Simulation summary

Crystal	Symmetry	Case	Functional	Remark	Result
Ga3ZnLa	P-1, no. 2	neutral La on the Zn site, 30-atom cell	r2SCAN+SOC	-	density of electronic states g(E) within roughly 0.4 eV on either side of the Fermi level 0.311 states/eV per atom
Y4GeBiTe2	P2/m, no. 10	-	DFT (PBEsol)	-	density of electronic states g(E) within roughly 0.4 eV on either side of the Fermi level 0.290 states/eV per atom; Hill shear modulus 38.72 GPa; polycrystalline Young's modulus (Hill) 96.80 GPa; highest zone-center phonon frequency of the computed cell 187.2 1/cm; polycrystalline Poisson's ratio ν (Hill average) 0.250; longitudinal wave velocity of the polycrystalline aggregate 4.188 km s⁻¹
ordered Sn0.3125Ge0.6875	P-4m2, no. 115	neutral Sn vacancy defect (site 2 of 3), 32-atom cell	r2SCAN+D3(BJ)-ATM	doubtful	net magnetic moment of the simulation cell (spin only) 0.378 μB; maximum spin magnetic moment on a single atom 0.031 μB
Fe4ZrSi2	P42/mnm, no. 136	(100) slab, 3.4 Å film	DFT (PBEsol)	-	density of electronic states g(E) within roughly 0.2 eV on either side of the Fermi level 0.760 states/eV per atom; spin polarization P close to the Fermi level -25.50 %; maximum spin magnetic moment on a single atom 2.484 μB
HfTeSe4	P2/m, no. 10	2D form, 2 layers	LAK	-	VBM depth below vacuum 5.65 eV
PtZrSi2	Cmcm, no. 63	-	DFT (PBEsol)	-	atomic volume 16.2 Å³ per atom
InPt4Ba	F-43m, no. 216	neutral In vacancy defect, 24-atom cell, from the pure elements	rMS-RPBEl	doubtful: it includes the strain energy of another functional's geometry	E_form 0.77 eV
AlSrSiH	P3m1, no. 156	(11-20) slab, 16.8 Å film	DFT (r2SCAN)	-	surface formation energy 1.00 J/m2
Y5Pd4Ga	P4/mmm	-	hybrid DFT (HSE06)	-	calculated electronic band gap 0.00 eV
ScZrInGa	P4mm	(110) surface, 8.7 Å film	DFT (PBEsol)	-	density of electronic states g(E) within roughly 0.2 eV on either side of the Fermi level 0.917 states/eV per atom
RhMoTi2	Fm-3m, no. 225	-	DFT (PBEsol)	-	atomic volume 14.6 Å³ per atom
CrW2	Cmcm, no. 63	(001) slab, 10.9 Å film	DFT (LDA)	-	work function Φ 5.05 eV
AlGaMgO4	Imma, no. 74	-	hybrid DFT (HSE06)	-	calculated electronic band gap 5.73 eV
Ni5Fe4Mn	P4/m, no. 83	(110) slab, 3.9 Å film	DFT (r2SCAN)	-	work function Φ 4.00 eV
MnGe	P6/mmm, no. 191	(10-11) slab, 10.8 Å film	DFT (PBEsol)	-	magnetization M 0.98 μB/atom
PbCa2Br6	-	Se substitutional on Br (next to 1 Ca and 2 Pb) in a sheet, 1 in 18	hybrid DFT (HSE06)	-	VBM depth below vacuum 7.07 eV
VBa3O6	Cmc21, no. 36	-	r2SCAN+D3(BJ)	-	ΔE_f -2.83 eV per atom
In3CuPd2La3	P-62m, no. 189	(10-10) slab, 19.7 Å film	DFT (PBEsol)	-	work function Φ 2.82 eV
HfSTe	P3m1, no. 156	2D form, 1 layer	HSE12s	-	calculated electronic band gap 0.46 eV
ordered In1.5Ga0.5NAs	Cmm2, no. 35	-	DFT (r2SCAN)	-	density of electronic states g(E) within roughly 0.4 eV on either side of the Fermi level 0.125 states/eV per atom
In2Ti7ScC4P2	P3m1, no. 156	middle pair	hybrid DFT (HSE06)	doubtful: it includes the strain energy of another functional's geometry	binding energy E_b of the defect pair (negative for attraction) 0.316 eV
CdCu2SiS4	Pmn21, no. 31	Rh substitutional on Cd, 1 in 4	DFT (r2SCAN)	-	net magnetic moment of the simulation cell (spin only) 1 μB; maximum spin magnetic moment on a single atom 0.679 μB
TiV7	R-3m	-	HISS	-	density of electronic states g(E) within roughly 0.4 eV on either side of the Fermi level 1.209 states/eV per atom
NbZr3Te8	R-3m, no. 166	Al substitutional on Nb, 1 in 4	rev-vdW-DF2	-	density of electronic states g(E) within roughly 0.4 eV on either side of the Fermi level 0.437 states/eV per atom